Simulation summary

According to transition-state theory on PBEsol, a single Rh adatom at an A-type step on Rh(111) with Sn in every other edge site (remark: the same calculation in r2SCAN+rVV10 missed its lab check on barriers; the added element's arrangement is assumed) has a terrace site-to-site jump frequency per path at 25 °C of 1.1e+10 s⁻¹ and a terrace site-to-site jump frequency per path at 100 °C of 3e+10 s⁻¹. According to transition-state theory on PBEsol with r2SCAN+rVV10's prefactor, one adsorbed Cu atom at a B-type step (triangular microfacet) of Cu(111) with an alternating Cu–Ag step edge (remark: the same calculation in r2SCAN+rVV10 missed its lab check on barriers; the adatom is metastable, as it's lower once it enters or rearranges the surface; the added element's arrangement is assumed; only a scale, as the barrier is under 3 kT) has a terrace site-to-site jump frequency per path at 25 °C of 1.3e+11 s⁻¹, a terrace site-to-site jump frequency per path at 100 °C of 2.2e+11 s⁻¹, a terrace site-to-site jump frequency per path at 250 °C of 4.2e+11 s⁻¹ and a terrace site-to-site jump frequency per path at 400 °C of 5.9e+11 s⁻¹.